Calculated properties

Task: estimate the GGA-PBEsol result for Ba2CuPtSb2 [P-6m2] ((0001) in-plane biaxial strain of -3%).
Answer: volume 27.6 Å³ per atom